GeMg2O6Ti [R3, no. 146], Ga_Ti, 1-in-4 replacement by PBE+U → cell spin magnetic moment 1 μB, largest single-site spin moment (m_max) 0.091 μB
GeSi15 [Amm2], In substituting for Si (site 4 of 8), 1 in 30 by GGA-PBEsol (remark: doubtful) → cell spin magnetic moment 0.100 μB, largest single-site spin moment (m_max) 0.014 μB
rock-salt GaN [Fm-3m, no. 225], neutral V_Ga, periodic cell with 32 atoms by GGA-PBE (remark: doubtful: the moment doesn't fit the electron count, so bands are partly filled on this k-mesh) → cell spin magnetic moment 1.283 μB, largest single-site spin moment (m_max) 0.084 μB
Y2Sc3N5 (yttrium scandium nitride) [R-3m, no. 166], neutral V_Y, periodic cell with 30 atoms by DFT-LDA (remark: doubtful) → cell spin magnetic moment 0.972 μB
As2B3Sb [P3m1, no. 156], neutral V_As (site 1 of 2), periodic cell with 24 atoms by GGA-PBE → cell spin magnetic moment 1 μB, largest single-site spin moment (m_max) 0.289 μB
Sc2Ga2SiO8 [C2/m], neutral Li interstitial, 39-atom cell by GGA-PBE (remark: doubtful: the moment doesn't fit the electron count, so bands are partly filled on this k-mesh) → cell spin magnetic moment 0.523 μB, largest single-site spin moment (m_max) 0.102 μB
TlScS2 [P63/mmc], neutral S vacancy, under +1% of biaxial strain in the (0001) plane, 32-atom cell by GGA-PBEsol (remark: doubtful) → cell spin magnetic moment 0.227 μB, largest single-site spin moment (m_max) 0.022 μB
HfZrSe4 (hafnium zirconium selenide) [P-3m1, no. 164], neutral V_Zr, periodic cell with 36 atoms by PBE+D3(BJ) (remark: doubtful: the moment doesn't fit the electron count, so bands are partly filled on this k-mesh) → cell spin magnetic moment 1.731 μB, largest single-site spin moment (m_max) 0.177 μB
rutile IrO2, Cr_Ir, 1-in-8 replacement by BLYP (remark: doubtful) → cell spin magnetic moment 1.542 μB
Hf2S2Se4Zr [Cm, no. 8], As_S, 1-in-6 replacement by rVV10 (remark: doubtful) → cell spin magnetic moment 0.189 μB, largest single-site spin moment (m_max) 0.031 μB
Cu2InGaO4 [P-3m1], neutral In vacancy, 32-atom cell by revPBE+D3 → cell spin magnetic moment 3 μB, largest single-site spin moment (m_max) 0.267 μB
SSe3Sn2 [P-3m1, no. 164], Nb_Sn (next to 6 Se), doped with 25% niobium by GGA-PBE (remark: doubtful) → cell spin magnetic moment 0.100 μB, largest single-site spin moment (m_max) 0.101 μB
AlBN2 [P-4m2, no. 115], Pb_Al, 1-in-8 replacement by r²SCAN → cell spin magnetic moment 1 μB, largest single-site spin moment (m_max) 0.158 μB
cubic perovskite CdCsF3 [Pm-3m, no. 221], Ba_Cs, 1-in-8 replacement by r²SCAN (remark: doubtful) → cell spin magnetic moment 0.366 μB, largest single-site spin moment (m_max) 0.018 μB
WMoSe4 (tungsten molybdenum selenide) [P-3m1, no. 164], Nb_W, doped with 16.7% niobium by vdW-DF-cx (remark: doubtful) → cell spin magnetic moment 0.106 μB, largest single-site spin moment (m_max) 0.022 μB
InO7ScSi2 [C2, no. 5], Cd_In, 1-in-4 replacement by GGA-PBE → cell spin magnetic moment 1 μB, largest single-site spin moment (m_max) 0.120 μB
YGaAl2N4 [P3m1], neutral N vacancy (next to 3 Al and 1 Ga), 32-atom cell by GGA-PBE (remark: doubtful) → cell spin magnetic moment 0.498 μB, largest single-site spin moment (m_max) 0.045 μB
trigonal Se [P3221, no. 154], neutral H_i, periodic cell with 27 atoms by PBE+D3(BJ) (remark: doubtful) → cell spin magnetic moment 0.333 μB, largest single-site spin moment (m_max) 0.026 μB
InGa2Al3N6 (indium gallium aluminum nitride) [P3m1, no. 156], Fe_Ga (site 1 of 2), 1-in-6 replacement by GGA-PBEsol → cell spin magnetic moment 5 μB, largest single-site spin moment (m_max) 3.413 μB
MgO2 [R-3m], Sc substituting for Mg, 1 in 8 by GGA-PBE (remark: doubtful) → cell spin magnetic moment 0.250 μB, largest single-site spin moment (m_max) 0.047 μB
Zn2GaAl3O8 (zinc gallium aluminum oxide) [R-3m, no. 166], neutral V_Zn, periodic cell with 28 atoms by GGA-PBEsol → cell spin magnetic moment 2 μB, largest single-site spin moment (m_max) 0.397 μB
CsCl (cesium chloride) [Pm-3m, no. 221], Se_Cl, 1-in-16 replacement by DFT-LDA → cell spin magnetic moment 1 μB, largest single-site spin moment (m_max) 0.342 μB
wurtzite MgO [P63mc, no. 186], neutral V_Mg, periodic cell with 36 atoms by r²SCAN → cell spin magnetic moment 2 μB, largest single-site spin moment (m_max) 0.385 μB
Al2As2GaP [P3m1, no. 156], neutral P_i, periodic cell with 24 atoms by DFT-LDA (remark: doubtful: the moment doesn't fit the electron count, so bands are partly filled on this k-mesh) → cell spin magnetic moment 0.551 μB, largest single-site spin moment (m_max) 0.168 μB